Q: What does rev-vdW-DF2 give for CH2OH* on Br-precovered Mo(110), 6.2 Br nm⁻² (1.12 nm² surface supercell)?
A: The shortest interfacial C–Mo bond, adsorbate C to surface Mo is 2.30 Å, the shortest interfacial H–Mo bond, adsorbate H to surface Mo is 2.12 Å, the shortest interfacial O–Mo bond, adsorbate O to surface Mo is 2.31 Å, the d_max(C-H) within the adsorbate is 1.13 Å, the C–O bond distance in the adsorbate is 1.47 Å and the O–H bond distance in the adsorbate is 0.98 Å.